compound & space group & case & theory & remark & cell volume per atom [Å³ per atom] \\
\hline
orthorhombic InBPSb & P222_1 & - & PET-MAD-S 1.6 (machine-learned potential) & doubtful: it relaxed to a cell whose proportions differ from the given one's by over 8% & 21.0 \\
tetragonal GeTiO3 & P4mm & pressure: 12 GPa & GGA-PBEsol & - & 11.0 \\
tetragonal MgAg2SiO4 & I-4 & - & WC & - & 12.9 \\
monoclinic AlIn2N2As & Cm & - & r2SCAN-L & - & 17.0 \\